[HSE06@PBE] Ga3P2As(11-20) (P3m1, #156), d_slab = 7.8 Å: calculated band gap = 1.77 eV
[PBEsol] Ti3CN2(10-10) (P-3m1, #164), d_slab = 10.5 Å: calculated band gap = 0.00 eV
[PBE] Nb2C, (10-10) film, about 8 Å thick: calculated band gap = 0.00 eV
[r2SCAN+D4] ordered InSe0.75S0.25 (Pmn21, #31): calculated band gap = 0.89 eV